ordered Sr0.5Ca0.5CO3 (Pmc21, #26), neutral oxygen vacancy (site 1 of 4), 40-atom supercell by PBE → calculated width of the largest electronic gap close to EF 3.142 eV, calculated energy gap between occupied and unoccupied states 3.142 eV
BiSbTe3, neutral tellurium vacancy (next to 1 Bi and 2 Sb) in a sheet, 20-atom supercell by HSE06@PBE → calculated width of the largest electronic gap close to EF 0.577 eV, calculated energy gap between occupied and unoccupied states 0.411 eV
InGaO3 (R3c, #161), indium-site hafnium, substitution level 1/8 by LDA → calculated width of the largest electronic gap close to EF 2.016 eV, calculated energy gap between occupied and unoccupied states 0.000 eV; vs lab value: undoped InGaO3 (β-Ga2O3 type, C2/m): band gap = 3.3 eV (approximate)
Ca2H2ClBr (P4mm), S substituting for Cl, 1 in 4 by LDA → calculated width of the largest electronic gap close to EF 2.826 eV, calculated energy gap between occupied and unoccupied states 0.000 eV